First-principles data

HSE06 gives interstitial H next to interstitial N in monoclinic HfO2 (P21/c) (remark: H_i–N_i can rearrange into a lower defect; N_i can rearrange into a lower defect) an Eb (positive = bound) for (H_i-N_i)^•••• from H_i^• + N_i^••• of -0.34 eV, an Eb (positive = bound) for (H_i-N_i)^••• from H_i^• + N_i^•• of -0.14 eV, an Eb (positive = bound) for (H_i-N_i)^•• from H_i^• + N_i^• of 0.07 eV and an Eb (positive = bound) for (H_i-N_i)^× from H_i^• + N_i′ of 1.00 eV.